Computed values

When Re$_2$S$_3$Se [P3m1] is calculated with DFT (LDA), the lowest optical phonon at the zone centre (negative if imaginary) is 32.05 cm⁻¹. We ran PET-MAD-S 1.6 (machine-learned potential) on Sn$_{4}$Si$_{3}$C [P3m1] and found that its lowest optical phonon at the zone centre (negative if imaginary) is 35.30 cm⁻¹. We ran MACE-MPA-0+D3(BJ) (machine-learned potential) on Cs$_{2}$NaAuCl$_{6}$ [I4/mmm] and found that its lowest optical phonon at the zone centre (negative if imaginary) is -32.17 cm⁻¹. We ran DFT (LDA) on ScSbSe$_{2}$Te [R3m] and found that its lowest optical phonon at the zone centre (negative if imaginary) is 61.30 cm⁻¹. When BaSnZr$_{2}$O$_{6}$ [Amm2] is calculated with DFT-PBE, the lowest optical phonon at the zone centre (negative if imaginary) is -84.59 cm⁻¹ and the mean electronic relative permittivity is 5.382. We ran MACE-MPA-0 (machine-learned potential) on ordered Ba$_{0.5}$Ca$_{0.5}$GeO$_{3}$ [P4/mmm] and found that its lowest optical phonon at the zone centre (negative if imaginary) is 69.69 cm⁻¹. When Cs$_{2}$MnCuI$_{6}$ [P$\bar{3}$m1] is calculated with PET-OMat-S (machine-learned potential), the lowest optical phonon at the zone centre (negative if imaginary) is -35.43 cm⁻¹. When Hg3SeTe2 [P-3m1] is calculated with optB88-vdW, the lowest optical phonon at the zone centre (negative if imaginary) is 10.87 cm⁻¹.